Computed values

| crystal | system | functional | remark | result |
|---|---|---|---|---|
| Au on Ta's site in amorphous Ta4N | mean over sites | RPBE on r2SCAN geometries | not checked against measurements; a learned potential made the glass; some hops differ from the host atom's; only 2 sites gave a value; sites were chosen for an easy hop of the host's atom | E_bind to an adjacent Ta vacancy (> 0 for attraction) 0.03 eV; vacancy-mechanism activation energy referenced to Ta self-diffusion, ΔEm − Eb with Eb positive for attraction 0.15 eV |
| Be on Ta's site in amorphous Ta4N | mean over sites | RPBE on r2SCAN geometries | not checked against measurements; a learned potential made the glass; some hops differ from the host atom's; sites were chosen for an easy hop of the host's atom | E_bind to an adjacent Ta vacancy (> 0 for attraction) -0.17 eV; vacancy-mechanism activation energy referenced to Ta self-diffusion, ΔEm − Eb with Eb positive for attraction 0.10 eV |
| substitutional indium on an tantalum site in a-Ta50C25N25 | mean value over the sites sampled | RPBE on r2SCAN geometries | not checked against measurements; a learned potential made the glass; only 1 site gave a value; sites were chosen for an easy hop of the host's atom | E_bind to an adjacent Ta vacancy (> 0 for attraction) 0.60 eV; vacancy exchange barrier with a neighboring Ta vacancy 0.06 eV; vacancy-mechanism activation energy referenced to Ta self-diffusion, ΔEm − Eb with Eb positive for attraction -2.15 eV |
| Bi on Ta's site in amorphous TaB2 | mean over sites | RPBE on r2SCAN geometries | not checked against measurements; a learned potential made the glass; some hops differ from the host atom's; sites were chosen for an easy hop of the host's atom | E_bind to an adjacent Ta vacancy (> 0 for attraction) 0.75 eV |
| substitutional sodium on an tantalum site in a-Ta4N | mean value over the sites sampled | PBEsol on r2SCAN geometries | not checked against measurements; a learned potential made the glass; only 1 site gave a value; sites were chosen for an easy hop of the host's atom | E_bind to an adjacent Ta vacancy (> 0 for attraction) -0.14 eV; vacancy exchange barrier with a neighboring Ta vacancy 0.20 eV; vacancy-mechanism activation energy referenced to Ta self-diffusion, ΔEm − Eb with Eb positive for attraction -1.13 eV |
| substitutional gold on an tantalum site in a-TaB2 | mean value over the sites sampled | PBEsol on r2SCAN geometries | not checked against measurements; a learned potential made the glass; some hops differ from the host atom's; only 2 sites gave a value; sites were chosen for an easy hop of the host's atom | E_bind to an adjacent Ta vacancy (> 0 for attraction) 0.38 eV |
| substitutional silicon on an tantalum site in a-Ni50Ta50 | mean value over the sites sampled | DFT-r2SCAN | not checked against measurements; a learned potential made the glass; some hops differ from the host atom's; only 2 sites gave a value; sites were chosen for an easy hop of the host's atom | E_bind to an adjacent Ta vacancy (> 0 for attraction) -0.13 eV |